Simulation summary

When Hg2Zn2Se3S [C2] is calculated with r²SCAN, the V/N is 25.0 A^3/atom.